According to r2SCAN+rVV10, ClF3 on clean Ti(0001) (coverage 0.84 per nm², reacted: split into Cl (on Ti) and 3 × F (on Ti), 3 Cl-F bonds opened) (remark: the slab's magnetism is unchecked; the slab's magnetism is probably much exaggerated; some Bader basins are ill defined) has a net Bader charge on the adsorbate's original atoms of -3.16 e.